compound, symmetry, case, functional, remark, result, experimental value
In5N2P2As, "R3m, rhombohedral", +1.6% isotropic strain within the (0001) plane, DFT (r2SCAN), without LO-TO splitting, highest Γ-point phonon frequency 522 cm⁻¹, -
Sn2C9Si, "P3m1, trigonal", -, PET-MAD-S 1.6 (machine-learned potential), -, enthalpy of formation 1.04 eV/atom, -
RbH2PO3S, Cm, -, MACE-MPA-0 (machine-learned potential), -, modulus of rigidity (Hill average) 11.35 GPa; aggregate Young's modulus Y (VRH) 29.19 GPa; Poisson's ratio (Voigt–Reuss–Hill average) 0.286; polycrystalline longitudinal elastic wave velocity vl 3.859 km s⁻¹; vt (polycrystal) 2.114 km s⁻¹; ΘD (elastic) 277.2 K, -
CdZn7Se2Te6, Pmm2, -1.6% biaxial strain in the (010) plane, DFT (r2SCAN), -, length of lattice vector a 4.217 Å; lattice parameter b 8.691 Å; cell length c 11.90 Å; mass per unit volume 5.687 g/cc; ⟨dNN⟩ 2.579 Å; minimum distance from Cd to its nearest neighbors 2.765 Å, -
As2Se3, C2/m, "+3% uniaxial strain along [100], other dimensions held", HSE06+D3(BJ), -, theoretical energy gap 1.08 eV, "unstrained As2Se3 (phase not stated): optical gap = 1.78 eV (single crystal, 298 K, photon energy where absorption coefficient is 100 cm-1)"
Cu2Ga2TeSe3, C2, -, DFT (PBEsol), -, enthalpy of formation -0.39 eV/atom, -
LiRhF4, "Cmmm, orthorhombic", -, hybrid DFT (HSE06), doubtful: two programs disagree under PBEsol, maximum first-shell bond length around fluorine 2.240 Å, -
ScO2, C2/m, -, optB88-vdW, -, cell volume per atom 10.7 Å^3/atom, -
HfZrTiSe6, "P3m1, trigonal", -, rVV10, -, mean density of states in a window of roughly ±0.2 eV centred on EF 0.161 states/eV per atom; modulus of rigidity (Hill average) 22.92 GPa; aggregate Young's modulus Y (VRH) 56.79 GPa; C11 106.5 GPa; C12 24.19 GPa; C13 13.06 GPa, -
W2NbSb, P42/mmc, on the lattice of Ta2NbSb, DFT (PBEsol), -, mean density of states in a window of roughly ±0.2 eV centred on EF 0.595 states/eV per atom, -
VCu3, Pm-3m, -, hybrid DFT (HSE06), -, magnetization M 0.98 Bohr magnetons per atom, -
Ge2Sn, Imm2, -, DFT (PBEsol), -, cell volume per atom 26.6 Å^3/atom, -